DFT results

DFT-r2SCAN run on monoclinic BaLa2TiO6 (C2/m, monoclinic) finished: calculated bandgap = 3.27 eV
DFT-PBEsol run on Ti4Si2CN (P-3m1) finished: minimum optical phonon frequency ω_min at the Γ point (imaginary modes negative) = 123.0 cm⁻¹, phonon-limited in-plane resistivity ρab at room temperature = 11.79 μΩ cm, phonon-limited electrical resistivity ρc at room temperature = 26.15 μΩ cm, electron-phonon mass enhancement parameter λ = 0.313, 300 K electron mean free path = 8.665 nm